- Mo(110) with a terrace Cl density of 3.6 per nm², etch step *MoOCl + *Cl → MoOCl2(g) (the Mo is an adatom, and takes Cl from the terrace), periodic surface cell, 1.12 nm² in area: RPBE//r²SCAN+rVV10 (remark: not checked against measurements; the open-shell product is less sure) reaction energy to the separated products 3.50 eV, desorption energy of the gaseous product from its lowest adsorbed form found 3.17 eV
- elementary step CNC(CH2)NC* + * → CH2CNC* + CN* on Co(0001): RPBE//rev-vdW-DF2 (remark: not checked against measurements) reaction energy relative to isolated adsorbed species, without coadsorbate interactions 0.86 eV
- elementary step CCHCHCHC* → CHCHCHC* + C* over Rh(111) in the presence of 4.0 preadsorbed N* per nm², slab area 1.01 × 10⁻¹⁴ cm² per cell: rev-vdW-DF2 (remark: not checked against measurements; the layer rearranges into a higher form than its reference, and a lower one may exist) reaction energy relative to isolated adsorbed species, without coadsorbate interactions 0.99 eV
- decomposition of surface-bound C2H6 to 2 surface-bound CH3 fragments on aluminum/rhodium-terminated RhAl(110): optB88-vdW//rev-vdW-DF2 (remark: not checked against measurements) reaction energy relative to isolated adsorbed species, without coadsorbate interactions 0.74 eV
- *SiH3OC(CF3)(CHC(CF3)(O)) dissociation to *hfac + *SiH3 on Cu(111), hfac: hexafluoroacetylacetonate: RPBE//rev-vdW-DF2 (remark: not checked against measurements) reaction energy relative to isolated adsorbed species, without coadsorbate interactions -0.61 eV
- the reaction CH3NC(CH3)NCH* + O* → CH3NC(CH3)NC* + OH* on Ru(0001): RPBE//rev-vdW-DF2 (remark: not checked against measurements) reaction energy relative to isolated adsorbed species, without coadsorbate interactions 0.43 eV
- IrCl(CO)3* + B* -> Ir(CO)3* + BCl* on Ir (111): r²SCAN+rVV10//rev-vdW-DF2 (remark: this method puts whole depositions too far uphill) reaction energy relative to isolated adsorbed species, without coadsorbate interactions -0.59 eV
- reaction Ti(N(CH3)2)2(NH3)Cl2* → Ti(N(CH3)2)2Cl2* + NH3* on N/Ti-terminated TiN(100): r²SCAN+rVV10//rev-vdW-DF2 (remark: this method puts whole depositions too far uphill) reaction energy relative to isolated adsorbed species, without coadsorbate interactions 0.07 eV
- reaction Mo(cyclo[CCHCHCHCHCH])(C6H6)* → Mo(C6H6)* + cyclo[CCHCHCHCHCH]* on Mo/N-terminated β-Mo2N(001): rev-vdW-DF2 (remark: this method puts whole depositions too far uphill) reaction energy relative to isolated adsorbed species, without coadsorbate interactions 0.69 eV
- SiN:H (amorphous, H content 20 at.%, model Si44N62H26), reaction Si-H + HBr → Si-Br + H2 of one molecule with one Si-H bond, attack at Si with bonds of 1.48 Å to H and 1.74, 1.75 and 1.78 Å to N, leaving H attached to 1 Si, at one 1.48 Å bond selected for a low-energy TS: r²SCAN on r²SCAN+rVV10 geometries (remark: the same calculation in r2SCAN+rVV10 missed its lab check on reaction energies; the glass is a bond-switching model) overall reaction energy from the separated molecule and glass to the reacted glass and gaseous by-product (negative if exothermic) -0.60 eV
- amorphous Si2N2O (1.7 NH2/nm², 3.4 OH/nm², 3.4 NH/nm²), reaction N-H* + SiH3Me → N-SiH2Me* + H2 (SiH3Me = methylsilane), 1.18 nm² of surface per supercell: HSE06-D3(BJ)//r²SCAN+rVV10 (remark: not checked against measurements; its edge-sharing tetrahedra may be unusually reactive; one patch of a glass that a learned potential made; the slab has a lower form) final-state energy with products adsorbed, relative to reactants at infinite separation -0.62 eV, overall energy change of reaction from isolated reactants to isolated products -0.55 eV, energy required to desorb the gaseous product 0.06 eV
- (2×1)-reconstructed Si(100) surface with each dimer atom capped by a single Cl, etch step (*Si)2(*SiCl)Si• + XeF2(g) → (*Si)2(*SiCl)SiF + XeF(g) (the dangling bond taking F from XeF2), simulation box with 1.18 nm² in-plane area: HSE06-D3(BJ)//r²SCAN+rVV10 with a CCSD(T) cluster correction (remark: not checked against measurements) relative energy of the separated products (separated reactants = 0) -3.18 eV, energy of the adsorbed products relative to the separated reactants -3.36 eV, desorption energy E_des of the volatile product 0.18 eV